Calculated properties

compound & symmetry & case & method & remark & substitution energy [eV] \\
\hline
La2BiO2 & I4/mmm & Y substituting for Bi, 1 in 5 & SG4 & doubtful: it includes the strain energy of another functional's geometry & 2.31 \\